Relaxed structures from a DFT study of interstitial O near the interface of monoclinic HfO2(001) on amorphous SiO2

They can include metastable forms and reference structures, such as a clean host or a free molecule. Learned potentials proposed many of the starting structures, and made any amorphous part.

A periodic cell (Hf100O357Si78, charge +2, net moment 2 μB), relaxed in HSE06:
535
Lattice="11.5873 11.5557 0 -11.3424 11.5557 0 0 0 26.6217" pbc="T T T"
O 0.661 15.637 0.048
O -0.973 1.823 0.101
O 0.513 4.075 0.055
O 2.877 8.638 0.093
O 7.938 8.83 0.096
O -3.521 8.853 0.115
O -8.016 11.321 0.099
O 3.448 11.322 0.089
O -0.847 13.393 0.105
O 3.006 20.201 0.087
O 1.171 6.735 0.215
O 1.322 18.287 0.22
O -5.192 15.701 0.311
O 6.255 15.706 0.302
O -1.825 5.294 0.547
O 0.59 9.307 0.504
O -8.564 13.849 0.516
O 2.904 13.852 0.509
O -1.699 16.846 0.53
O 0.715 20.859 0.515
O -3.885 11.819 0.624
O 7.575 11.814 0.614
O -5.991 7.018 0.745
Hf -5.774 11.408 0.666
Hf 5.687 11.402 0.654
O 5.447 7.009 0.766
Hf 3.687 18.341 0.913
Hf 3.537 6.78 0.957
Hf -1.464 9.021 0.968
Hf -1.347 20.571 0.962
Hf 0.779 2.235 1.214
Hf -3.728 4.5 1.233
Hf 0.907 13.79 1.215
Hf -3.589 16.046 1.243
Hf -2.218 12.351 1.404
Hf 9.24 12.352 1.396
Hf -6.624 14.747 1.387
Hf 4.831 14.748 1.377
Hf -9.061 10.098 1.55
Hf 2.401 10.101 1.544
Hf 0.123 5.588 1.583
Hf 0.252 17.141 1.58
Hf -4.641 8.004 1.675
Hf 6.814 7.997 1.664
O 3.609 4.899 1.767
O -10.155 11.869 1.779
O 1.312 11.872 1.779
O -3.035 14.246 1.823
O 8.42 14.252 1.805
O 3.726 16.471 1.754
O -5.621 9.737 1.889
O 5.841 9.733 1.878
O -0.836 7.361 2.011
O -0.716 18.908 2.002
O -1.341 10.698 2.402
O 10.121 10.698 2.395
O -5.875 13.01 2.371
O 5.585 13.014 2.36
O 0.904 3.779 2.542
O -3.724 6.173 2.463
O 1.026 15.333 2.541
O -3.602 17.727 2.458
O -8.186 8.353 2.567
O 3.278 8.362 2.569
O -0.65 1.753 2.732
O -2.851 8.676 2.726
O 8.611 8.675 2.705
O -0.522 13.305 2.741
O 1.675 6.275 2.823
O -7.621 10.962 2.795
O 3.845 10.965 2.784
O -5.042 15.581 2.828
O 6.418 15.588 2.819
O 1.774 17.825 2.845
O -1.136 5.127 3.239
O -7.804 14.409 3.232
O 3.654 14.412 3.218
O -1.022 16.672 3.233
O 1.239 9.739 3.267
O -3.202 12.117 3.289
O 8.261 12.123 3.278
O 1.367 21.296 3.277
O -5.581 7.588 3.489
O 5.888 7.588 3.491
Hf -11.134 11.559 3.64
Hf 0.331 11.555 3.647
Hf 2.615 4.618 3.689
Hf -1.973 6.974 3.705
Hf -6.635 9.351 3.742
Hf 4.828 9.351 3.736
Hf -4.207 13.847 3.681
Hf 7.262 13.856 3.668
Hf 2.743 16.181 3.682
Hf -1.857 18.527 3.691
Hf -7.38 12.61 4.027
Hf 4.09 12.613 4.013
Hf -0.613 3.359 4.146
Hf 1.761 7.936 4.124
Hf -2.805 10.306 4.097
Hf 8.657 10.306 4.08
Hf -0.489 14.911 4.148
Hf 1.885 19.49 4.125
Hf -5.152 5.697 4.164
Hf -5.035 17.25 4.165
O 6.646 10.043 4.449
O -9.416 12.354 4.409
O 2.054 12.35 4.409
O -2.618 3.049 4.503
O 4.313 5.397 4.479
O -4.816 10.038 4.466
O -2.49 14.588 4.518
O 4.439 16.957 4.479
O -0.246 7.567 4.573
O -0.126 19.128 4.559
O -0.93 10.561 5.05
O 10.537 10.551 5.042
O -5.489 12.872 5.043
O 5.979 12.879 5.031
O 1.295 3.64 5.102
O -3.256 5.94 5.118
O 1.423 15.198 5.101
O -3.133 17.488 5.114
O -7.828 8.253 5.164
O 3.634 8.255 5.157
O -0.325 1.471 5.328
O 4.37 10.726 5.346
O -0.192 13.026 5.347
O -2.407 19.945 5.347
O 2.056 6.08 5.415
O -2.519 8.392 5.38
O -7.096 10.719 5.357
O -4.744 15.334 5.389
O 6.718 15.342 5.379
O 2.187 17.63 5.424
O 1.356 8.982 5.919
O -3.189 11.307 5.94
O 8.274 11.305 5.916
O -7.756 13.598 5.907
O 3.714 13.613 5.89
O 1.483 20.518 5.94
O -0.976 4.389 5.956
O 5.948 6.594 6.049
O -0.844 15.938 5.966
O -5.512 6.603 6.051
Hf 1.583 1.747 6.27
Hf -2.99 4.07 6.33
Hf -0.618 8.631 6.337
Hf -5.19 10.97 6.294
Hf 6.276 10.97 6.278
Hf 1.72 13.296 6.266
Hf -2.864 15.612 6.331
Hf -0.504 20.197 6.309
Hf 3.919 6.359 6.365
Hf 4.054 17.93 6.361
Hf -8.363 9.665 6.743
Hf 3.099 9.661 6.732
Hf -1.449 11.985 6.708
Hf 10.014 11.995 6.69
Hf -6.035 14.307 6.711
Hf 5.441 14.307 6.694
Hf 0.759 5.076 6.779
Hf -3.771 7.36 6.787
Hf 0.905 16.61 6.766
Hf -3.652 18.911 6.764
O -9.352 11.443 7.032
O 2.122 11.454 7.045
O 4.351 4.532 7.135
O -4.761 9.13 7.11
O 6.703 9.129 7.092
O 9.075 13.805 7.129
O 4.484 16.096 7.136
O -0.162 6.867 7.241
O -2.364 13.809 7.162
O -0.029 18.403 7.21
O -0.596 10.295 7.648
O -0.477 21.854 7.634
O 1.636 3.365 7.711
O -5.126 12.614 7.672
O 6.317 12.615 7.657
O 1.771 14.911 7.714
O -2.907 5.665 7.771
O -7.474 7.964 7.774
O 3.99 7.967 7.761
O -2.774 17.212 7.763
O 0.087 1.306 7.939
O -6.686 10.529 7.937
O 4.776 10.528 7.929
O 2.438 5.923 8.037
O -2.119 8.206 8.044
O 0.219 12.87 7.969
O -4.332 15.178 7.996
O 7.127 15.193 7.988
O 2.568 17.476 8.05
O -1.986 19.765 7.983
O 1.998 9.309 8.508
O 8.93 11.658 8.506
O -7.069 13.988 8.539
O 4.383 13.986 8.522
O -0.324 4.718 8.619
O -2.495 11.671 8.552
O 2.15 20.879 8.555
O -4.809 7.043 8.692
O 6.663 7.038 8.67
O -0.185 16.255 8.65
Hf -5.804 8.815 8.939
Hf 5.653 8.809 8.918
Hf -10.388 11.135 8.858
Hf 1.078 11.112 8.867
Hf -3.435 13.44 8.913
Hf 8.015 13.444 8.891
Hf 3.459 15.763 8.93
Hf 3.293 4.198 8.955
Hf -1.099 18.066 8.977
Hf -1.244 6.521 9.066
Hf 9.376 9.864 9.304
Hf -6.646 12.159 9.283
Hf 4.812 12.154 9.277
Hf 0.138 2.904 9.365
Hf -4.37 5.21 9.419
Hf 2.471 7.557 9.44
Hf -2.092 9.841 9.364
Hf 0.262 14.425 9.363
Hf -4.287 16.752 9.401
Hf 2.606 19.115 9.438
O -8.65 11.851 9.639
O 7.393 9.521 9.718
O -4.083 9.564 9.725
O 2.813 11.814 9.673
O -6.275 16.435 9.841
O -1.85 2.445 9.868
O 0.515 7.11 9.927
O -1.704 14.084 9.927
O 5.199 16.468 9.87
O 0.631 18.665 9.91
O -0.216 10.158 10.209
O -0.088 21.673 10.183
O 1.999 3.171 10.306
O -4.759 12.416 10.264
O 6.689 12.393 10.257
O 2.1 14.792 10.307
O -2.526 5.386 10.399
O -7.052 7.736 10.409
O 4.406 7.736 10.382
O -2.408 17.013 10.417
O 0.448 0.991 10.535
O -6.346 10.217 10.525
O 5.137 10.22 10.504
O 7.43 14.854 10.527
O 2.812 5.59 10.632
O 0.573 12.581 10.562
O -4.002 14.873 10.559
O 2.943 17.158 10.648
O -1.67 19.511 10.614
O -1.778 7.922 10.746
O 2.103 8.823 11.115
O 8.967 10.931 11.124
O -7.03 13.164 11.079
O 4.412 13.206 11.052
O -2.507 10.951 11.158
O 2.21 20.25 11.203
O -0.237 3.872 11.251
O -4.678 17.686 11.436
O -4.768 6.118 11.549
Hf 2.437 12.723 11.539
Hf -9.032 12.761 11.513
O -0.101 15.509 11.491
Hf -2.269 3.636 11.583
Hf 4.658 5.908 11.605
Hf -4.418 10.457 11.602
Hf 7.055 10.454 11.581
Hf 4.851 17.47 11.643
Hf 0.112 8.231 11.726
Hf -2.152 15.21 11.652
Hf 0.23 19.818 11.687
Hf -0.718 11.521 11.84
Hf 10.746 11.549 11.815
Hf -5.228 13.757 11.804
Hf 6.231 13.755 11.791
Hf -7.603 9.424 11.927
Hf 3.855 9.43 11.891
Hf 1.744 16.13 11.913
Hf 1.527 4.577 12.039
Hf -2.923 18.621 11.96
O -8.499 11.076 12.262
O 3.04 11.115 12.345
Hf -3.051 7.038 12.404
O -3.983 8.749 12.366
O 7.493 8.704 12.353
O -6.339 15.413 12.495
O 5.087 15.421 12.515
O 1.455 6.847 12.578
O -0.459 9.825 12.711
O 1.357 18.193 12.686
O -0.303 21.404 12.676
O 2.533 2.879 12.844
O -1.713 13.222 12.809
O 9.744 13.204 12.781
O 2.614 14.431 12.84
O -4.155 12.231 12.888
O 7.316 12.223 12.858
O 3.997 7.671 12.993
O 7.714 14.621 13.034
O 4.003 19.144 12.985
O -2.139 4.941 13.097
O -6.041 10.498 13.092
O 5.472 10.486 13.071
O -10.649 12.203 13.141
O 0.829 12.17 13.143
O -3.714 14.633 13.064
O -2.169 16.681 13.091
O -1.079 18.825 13.136
O -0.983 7.054 13.186
O 3.269 5.36 13.271
O 3.249 16.837 13.33
Si 2.705 6.853 13.598
O 4.872 13.134 13.574
O -6.573 13.156 13.601
Si 8.358 13.256 13.633
Si 4.078 14.637 13.55
Si -7.362 14.67 13.551
Si 2.713 18.346 13.608
O 0.447 4.755 13.658
Si -3.104 13.246 13.66
Si -0.898 5.564 13.959
Si -6.324 11.61 14.242
Si 5.156 11.588 14.219
Si -1.586 17.686 14.208
O 1.606 9.774 14.259
O 1.693 21.348 14.268
O -3.37 6.954 14.379
Si -10.651 11.268 14.449
Si 0.839 11.236 14.457
O -2.954 18.401 14.748
O 10.758 11.02 15.02
O -7.579 11.062 15.049
O 0.419 14.54 15.032
O 2.299 7.373 15.074
O -0.667 11.007 15.053
O 3.939 11.007 15.06
O 3.953 14.987 15.076
O -7.459 15.067 15.068
O 2.333 18.925 15.065
O -3.16 13.223 15.279
O 8.321 13.226 15.253
O -5.224 11.793 15.394
O 6.259 11.809 15.362
Si 1.62 8.771 15.548
O -0.791 17.085 15.483
O -1.067 5.359 15.559
O -2.488 9.118 15.607
Si 1.705 20.342 15.551
O -9.863 11.923 15.722
O 1.658 11.918 15.699
Si -3.217 7.665 15.801
O 8.943 9.2 15.828
O 0.078 8.648 15.983
Si -1.094 9.782 16.04
O 0.157 20.228 15.999
O 0.819 14.756 16.132
Si -2.976 19.274 16.121
Si -0.953 21.424 16.098
Si -4.469 12.926 16.25
Si 7.012 12.94 16.218
Si -8.58 11.108 16.3
Si 2.924 11.094 16.298
O -4.679 7.849 16.434
O -5.359 14.278 16.441
O 6.122 14.294 16.402
Si -6.754 15.118 16.509
Si 4.718 15.113 16.485
O 6.87 7.729 16.627
O -9 9.568 16.666
O 2.479 9.569 16.675
O 4.86 16.701 16.712
O 4.781 5.134 16.807
O -2.418 6.882 17
Si -1.197 5.833 17.102
Si -0.869 17.415 17.12
O -2.055 18.509 17.216
O -1.183 10.375 17.52
O 3.566 11.862 17.547
O -7.831 14.495 17.525
O 0.55 18.037 17.53
O 0.174 6.551 17.566
O 4.578 7.706 17.65
O 10.421 10.51 17.553
O -7.936 11.856 17.556
O 3.686 14.506 17.552
O -6.841 7.674 17.708
O -4.139 12.328 17.707
O 7.327 12.332 17.679
Si -5.34 8.311 17.817
O 6.321 9.908 17.844
Si 4.208 6.144 17.941
Si 6.058 8.328 17.883
O -5.122 9.899 17.886
Si 4.437 17.654 17.957
O 2.632 5.992 18.116
O -1.146 16.211 18.192
O -1.426 4.695 18.275
O 2.902 17.466 18.348
Si -8.267 13.211 18.389
Si 3.24 13.212 18.391
O 1.507 1.642 18.738
Si -4.41 11.077 18.734
Si 7.054 11.079 18.698
O 1.669 13.22 18.723
Si 1.222 6.385 18.776
Si 1.462 17.918 18.863
Si -1.367 10.615 19.094
Si 10.115 10.632 19.126
O -4.732 7.712 19.207
O 5.354 17.114 19.163
O 4.978 5.692 19.282
O 6.58 7.784 19.319
O 8.5 10.662 19.313
O -2.966 10.704 19.378
O -0.583 11.963 19.495
O 1.365 7.75 19.604
O 10.846 11.962 19.639
O 1.524 19.323 19.622
Si -0.707 4.404 19.737
O -7.346 13.245 19.693
O 4.149 13.239 19.703
Si -0.558 15.944 19.725
O 0.689 5.22 19.752
O 0.805 16.808 19.828
Si 0.421 1.481 19.935
O -0.676 9.41 19.925
O -5.487 11.367 19.896
O 5.999 11.358 19.881
Si 0.564 13.019 19.894
O -0.558 20.936 19.908
O -0.372 2.865 20.029
O -0.218 14.413 20.04
Si -5.205 6.418 20.05
Si 6.113 6.462 20.121
O -3.972 17.049 20.335
O -3.949 5.493 20.379
Si 0.767 8.934 20.497
O 1.867 10.133 20.468
O -9.634 10.173 20.477
Si 0.89 20.5 20.503
Si -6.496 12.325 20.704
Si 4.999 12.316 20.707
O -1.567 16.411 20.893
O -1.587 4.857 21.018
O 1.366 12.552 21.239
O -10.095 12.596 21.277
O -5.995 6.786 21.426
O 5.436 6.825 21.546
O -5.486 13.273 21.513
O 6.027 13.253 21.513
Si -3.02 16.573 21.55
Si -3.057 5.012 21.629
Si 2.254 11.227 21.614
Si -9.231 11.253 21.631
O -7.624 11.537 21.591
O 3.86 11.529 21.584
O 0.581 8.482 22.044
O -6.123 15.746 21.997
O 5.387 15.728 21.964
O 0.706 20.039 22.047
O -3.595 15.154 22.137
O 7.914 15.149 22.186
Si 6.413 14.545 22.378
Si -5.091 14.557 22.378
Si 5.175 17.233 22.528
Si 5.022 5.679 22.607
O -3.043 17.733 22.701
O -3.111 6.178 22.772
O 1.761 10.589 23.04
O 3.529 5.807 23.133
O -9.721 10.598 23.052
O 3.681 17.353 23.068
Si 0.772 9.324 23.409
Si 0.889 20.88 23.415
O -5.456 5.832 23.824
O -5.286 14.032 23.907
O 6.189 14.02 23.903
O -5.336 17.357 23.882
O -0.552 21.355 23.945
Si -4.069 6.595 24.024
O -0.66 9.817 23.95
Si -3.95 18.143 23.998
O 7.107 8.15 24.249
O -4.348 8.157 24.274
O 10.258 12.238 24.325
O -1.207 12.253 24.331
O -0.244 2.972 24.417
O 1.685 4.668 24.373
O -0.094 14.534 24.414
O 1.833 16.243 24.351
O -3.166 10.394 24.487
O 8.289 10.387 24.479
Si 3.349 16.725 24.531
Si 3.195 5.154 24.581
O 1.34 8.385 24.595
O -7.811 12.972 24.591
O 3.651 12.98 24.582
O 1.461 19.945 24.599
O -0.788 5.48 24.769
Si 9.813 10.748 24.79
Si -1.643 10.759 24.795
O -0.631 17.045 24.76
Si -6.54 13.976 24.901
Si 4.929 13.979 24.889
O -7.222 15.427 24.949
O 4.26 15.436 24.916
Si 0.307 4.345 25.068
Si 0.463 15.909 25.06
Si -0.375 1.598 25.203
Si -0.247 13.165 25.206
Si -4.179 9.414 25.294
Si 7.277 9.4 25.279
O -3.194 17.576 25.318
O -3.353 6.017 25.368
O 3.432 6.197 25.729
O -5.508 10.204 25.709
O 5.951 10.193 25.701
O -10.214 12.631 25.68
O 1.252 12.631 25.682
O 3.588 17.775 25.678
Si -1.796 6.202 25.795
Si -1.653 17.757 25.779
O -1.335 7.708 26.017
Si -8.579 12.645 25.982
Si 2.888 12.648 25.974
O -1.191 19.261 26.014
Si 1.382 8.209 26.191
Si 1.506 19.767 26.196
O 9.971 10.75 26.409
O -1.487 10.762 26.416
O -6.136 13.376 26.373
O 5.325 13.377 26.363
